Within PBEsol, LaY$_5$Al$_2$O$_{12}$ [#8] (remark: doubtful) is found to have a m$_h$* (harmonic average over directions) of 1.944 mₑ.
ZnIn$_2$GeO$_6$ [#87] was studied in r²SCAN+rVV10, where its m$_h$* (harmonic average over directions) equals 0.956 mₑ.
Within rVV10, GaB$_3$N$_2$P$_2$ [#25] is found to have a m$_h$* (harmonic average over directions) of 0.423 mₑ.
BaTi$_2$SnO$_6$ [#225] (keeping the PbTi$_2$SnO$_6$ lattice) was studied in PBEsol (remark: doubtful), where its m$_h$* (harmonic average over directions) equals 0.799 mₑ.
Ga$_3$V$_3$N$_8$ [#6] was studied in PBE, where its m$_h$* (harmonic average over directions) equals 1.466 mₑ.
ZrWO5 [I4mm] was studied in LDA+U (remark: doubtful), where its m$_h$* (harmonic average over directions) equals 1.577 mₑ.
Within PBE, YTlOSe [#25] (+1.6% equibiaxial strain in (010)) (remark: doubtful) is found to have a m$_h$* (harmonic average over directions) of 0.612 mₑ.
Within r2SCAN, HgZn$_5$S$_4$Se$_2$ [#8] (+1.5% equibiaxial strain in (001)) is found to have a m$_h$* (harmonic average over directions) of 0.436 mₑ, a ΔE vs. the undeformed cell of 4.045 meV atom⁻¹ and a mean in-plane normal stress in the tension-positive convention of 1.965 GPa.
Within PBE, Ti3SnO8 [C2/m] is found to have a m$_h$* (harmonic average over directions) of 2.354 mₑ.
CdS [P63mc] (on the lattice of CdSe) was studied in LDA, where its m$_h$* (harmonic average over directions) equals 0.248 mₑ. Experiment gives unstrained CdS (wurtzite, P63mc) a hole mass of 0.8 m_e.
LuInTa$_2$O$_8$ [#3] (+3% equibiaxial strain in (001)) was studied in LDA (remark: doubtful), where its m$_h$* (harmonic average over directions) equals 1.575 mₑ.
Within PBEsol, SnSrHf$_2$O$_6$ [#123] is found to have a m$_h$* (harmonic average over directions) of 0.482 mₑ.